Computed values

CuAu-I ordered InGaAs2 (P-4m2), Si on In's site next to Zn on Ga's site, In and Ga in alternate (001) planes (the real alloy is mostly random), charge 0, C1 symmetry, local vibrational mode: the highest of 3 | RPBE at r2SCAN's lattice | harmonic wavenumber (64-site cell, one k-point): 374 cm-1
amorphous InGaO_x (In/Ga = 2/1), In atom (bonded to 6 O at 2.12 to 2.36 Å), pristine structure from quench run 4 | LAK on r2SCAN geometries (remark: such values missed their lab check, which had only other elements; a learned potential made the glass) | quadrupole coupling C_Q of ¹¹⁵In: -163 MHz
IrSi (iridium monosilicide) (Pnma, No. 62), vacancy-assisted Y migration, substitutional on the Ir site, paired with an Ir vacancy, b < a < c setting | RPBE on r2SCAN geometries (remark: the same calculation in r2SCAN missed its lab check; the whole cell distorts, so it may depend on the cell's size; an upper bound) | activation energy of diffusion at a fixed vacancy concentration: 1.56 eV
HfZrO4 (Pc), interstitial N, net spin 0 μB at charge +1 and 1 μB at charge 0 | DD-r2SCAN (remark: a lower electronic state was found; from an extrapolated curve; such values missed their lab check) | relaxation energy (charge 0, from the geometry of charge +1): 4.27 eV
the reaction SiCl3OC(CH3)(CHC(CH3)(O))* → acac* + SiCl3* on Sc/Si-terminated ScSi(010) (axes c < a < b), acac: acetylacetonate | r2SCAN+rVV10//rev-vdW-DF2 (remark: not checked against measurements; a lower, chelated state may have been missed) | reaction energy (each species adsorbed separately): -1.53 eV
Zr_Si in Ti₅Si₃(0001) (Si/Ti-terminated, site depth 2.6 Å) | rev-vdW-DF2 | height of Zr above the clean surface's top atoms: -2.52 Å | displacement of Zr from the lattice site: 0.22 Å | distance from Zr to the nearest Ti: 2.65 Å | distance from Zr to the nearest Si: 2.81 Å | Bader charge of Zr: -0.32 e | largest displacement of a host atom: 0.26 Å
elementary step CH₂C* → CHC* + H* on the Al/Cu-terminated η2-CuAl(001) surface, with cell axes ordered b < c < a | harmonic transition-state theory on rev-vdW-DF2 (remark: this method missed its lab check on barriers) | log10 of the forward rate constant in s⁻¹ (200 °C): 3.1 | log10 of the forward rate constant in s⁻¹ (300 °C): 4.8 | log10 of the forward rate constant in s⁻¹ (400 °C): 6.0 | log10 of the backward rate constant in s⁻¹ (300 °C, per site at unit coverages): 7.9
scission of the Si–O bond of Si(C₆H₅)(OH)₂-OSiH₃, a cluster model of a low-κ film or a silane monolayer, by HF together with H₃O⁺ in water, 3 additional explicit water molecules, 1 M preassociated etchant, associative pathway | PBE0-D3(BJ)/SMD//B3LYP-D4 (remark: this method missed its lab check; in ωB97M-V/SMD it lies below a neighboring minimum, so is no barrier from that side) | Gibbs energy of the fourth transition state relative to the separated reactants (Si-O breaks, 25 °C): 42.0 kJ/mol
cubic scandium oxide (Ia3̄, No. 206), Al-F pair (Al_Sc–F_O), defect charge 0, C1 point symmetry | RPBE at r2SCAN's lattice | mean distance from Al to 2 O neighbours (for the defect's Al): 1.913 Å | bond length F-Al (at the defect): 2.004 Å
bare TiN(100), C atom (bonded to 3 H and F) of intact adsorbed CH3F, coverage 0.86 per nm² | r2SCAN on r2SCAN+rVV10 geometries | Bader charge of C (ground state): 0.43 e
reaction Rh(C2H4)2(acac)* → Rh(CH3C(O)CHC(CH2)O)(C2H4)2* + H* on Rh(111) precovered with 10.2 H per nm², 1.57 nm² cell, acac: acetylacetonate | optB88-vdW//rev-vdW-DF2 (remark: the same calculation in rev-vdW-DF2 missed its lab check on clean surfaces' barriers; any barrier to entering the layer is left out) | energy of the transition state relative to the gas-phase reactant: -1.56 eV
ZrSi₂ (zirconium disilicide) (Cmcm, No. 63), boron trapped by the zirconium vacancy, 3 Si and 1 Zr around the B atom, Si of the host moved out of lattice position | DFT-r2SCAN | Bader charge of B: -1.73 e | Bader volume of B: 14.8 Å³
OH-terminated β-Ga₂O₃(010) with 5.8 terminal and 5.8 bridging hydroxyls per nm², Ga atom (in C2H6GaO; bonded to O and C, and to 2 O of the surface) of the adsorbed product of the step O-GaEt2* + H2O → O-GaEt(OH)* + C2H6 (earlier: GaEt3 binds at O-H and loses Et as C2H6), θ = 0.73 nm⁻² | r2SCAN ΔSCF on r2SCAN+rVV10 geometries (remark: not checked against measurements; the product may have lower forms) | core-level Ga 2p3/2 binding-energy shift (relative to Ga bonded to 3 C in gaseous GaEt3): 0.09 eV | initial-state part of the Ga 2p3/2 shift (relative to Ga bonded to 3 C in gaseous GaEt3): 0.62 eV | final-state (screening) part of the Ga 2p3/2 shift (relative to Ga bonded to 3 C in gaseous GaEt3): -0.53 eV
zinc blende boron nitride, S-Si pair (S_N–Si_B), most stable configuration of each charge state | DFT-HSE06 (remark: not checked against measurements) | lowest principal value of the elastic dipole (positive if it expands the crystal) (charge 0): 30.5 eV | middle principal value of the elastic dipole (positive if it expands the crystal) (charge 0): 47.7 eV | highest principal value of the elastic dipole (positive if it expands the crystal) (charge 0): 64.4 eV
single Rh atom adsorbed at the B step edge (triangular microfacet) of Ir(111) | transition-state theory on PBEsol with r2SCAN+rVV10's prefactor (remark: the same calculation in r2SCAN+rVV10 missed its lab check on barriers) | rate per path of descending the step by a hop (25 °C): 22000 s⁻¹ | rate per path of descending the step by a hop (100 °C): 860000 s⁻¹ | rate per path of descending the step by a hop (250 °C): 5.7e+07 s⁻¹ | rate per path of descending the step by a hop (400 °C): 5.8e+08 s⁻¹
Cu (copper) (Fm3̄m, No. 225), (111) cleavage through a layer of substitutional Ru on Cu sites, ruthenium sheet concentration 6.03/nm², equivalent to 1 in every 3 primitive planar cells, neutral supercell, split at an interlayer distance of 2.06 Å | DFT-r2SCAN (remark: not checked against measurements) | change in the rigid work of separation per Ru atom (from the pure crystal's): 0.15 eV | peak traction (in rigid separation): 24.3 GPa | relative change in the peak traction (from the pure crystal's): 9.9 %
alpha-quartz silica, C-Ge pair (C_Si–Ge_Si), most stable configuration of each charge state | DFT-r2SCAN (remark: not checked against measurements) | lowest principal value of the elastic dipole (positive if it expands the crystal) (charge 0): -8.7 eV | middle principal value of the elastic dipole (positive if it expands the crystal) (charge 0): -6.5 eV | highest principal value of the elastic dipole (positive if it expands the crystal) (charge 0): -2.7 eV
ZrO₂ with the antipolar Pbca structure, on a (011) polar-phase template at +1% epitaxial strain, each phase in its own minimum-energy orientation | r2SCAN+rVV10 (remark: not checked against measurements) | energy relative to the polar Pca21 film: -8.5 meV per formula unit
GaAlAs2 (P-4m2) with C on 3.12% of the Al sites (3.4×10²⁰ cm⁻³), ordered alloy, periodic array of neutral dopants, at the undoped r2SCAN lattice, no spin-orbit coupling | TASK on r2SCAN geometries (remark: not checked against measurements) | theoretical mean energy of the majority-spin impurity band in the gap (above the valence band edge): 1.32 eV | theoretical bottom of the majority-spin impurity band in the gap (above the valence band edge): 0.98 eV | theoretical top of the majority-spin impurity band in the gap (above the valence band edge): 1.42 eV | filling of the majority-spin impurity band in the gap: 91 % | share on C of the majority-spin impurity band in the gap: 22 % | share on C's neighbors of the majority-spin impurity band in the gap: 40 %
Fd-3m Si with [O_Si] = 1.5×10²¹ cm⁻³ (3.12% of lattice sites), host at its undoped r2SCAN lattice constants, regularly spaced neutral dopants with local mm2 symmetry, without spin-orbit effects | TASK on r2SCAN geometries (remark: not checked against measurements; the host is distorted throughout the cell) | theoretical mean energy of the impurity band in the gap (above the valence band edge): 0.93 eV | theoretical bottom of the impurity band in the gap (above the valence band edge): 0.70 eV | theoretical top of the impurity band in the gap (above the valence band edge): 1.32 eV | filling of the impurity band in the gap: 0.0 % | share on O of the impurity band in the gap: 2 % | share on O's neighbors of the impurity band in the gap: 49 %
amorphous InZnO_x (In/Zn = 1/1), O atom (neighbours Zn at 1.99 Å (which has 4 O), In at 2.10 Å (6 O), In at 2.23 Å (6 O), In at 2.28 Å (5 O)), pristine structure from quench run 5 | LAK ΔSCF on r2SCAN geometries (remark: not checked against measurements; a learned potential made the glass) | core-level O 1s binding-energy shift (relative to its element's mean in the defect-free film): 0.01 eV
(100) silicon substrate, originally bare with buckled dimers in a p(2×2) pattern, that has taken up 1.7 × 10¹⁴ HF/cm², recoil ejection of SiF from the surface, T = 0 K, supercell area 1.18 nm², one trajectory following a 8.453 eV outward normal recoil of the whole SiF species, with its Si atom 1.50 Å deeper than the topmost atom and 3 Si–Si bonds to the surface | r2SCAN molecular dynamics | magnetic moment within the SiF's atomic spheres (at 8.8 fs): 0.00 μB | magnetic moment within the SiF's atomic spheres (at 19.3 fs): 0.00 μB | magnetic moment within the SiF's atomic spheres (at 31.3 fs): 0.04 μB | magnetic moment within the SiF's atomic spheres (at 44.8 fs): 0.02 μB | magnetic moment within the SiF's atomic spheres (at 61.3 fs): 0.00 μB | magnetic moment within the SiF's atomic spheres (at 79.3 fs): 0.00 μB
substitutional Ir at the Ru site 2.1 Å below the Al/Ru-terminated RuAl(110) surface | BEEF-vdW on rescaled rev-vdW-DF2 geometries (remark: the same calculation in rev-vdW-DF2 missed its lab check on pure metals) | substitution energy (Ir taken from solid Ir, Ru returned to solid Ru): -0.73 eV | segregation energy (from the like site 4.2 Å deep, negative if this site is favored): 0.08 eV
amorphous GaZnO_x (Ga/Zn = 1/5), Zn atom (bonded to 4 O; 1.55 Å from the defect) at an O vacancy (charge +2; the missing O was bonded to 4 Zn; nearest metals Zn at 1.6 Å, Zn at 1.9 Å, Zn at 2.2 Å, Zn at 2.5 Å and Zn at 3.1 Å) | LAK on r2SCAN geometries (remark: such values missed their lab check; a learned potential made the glass; includes a lasting rearrangement of the glass) | quadrupole coupling C_Q of ⁶⁷Zn: 37.6 MHz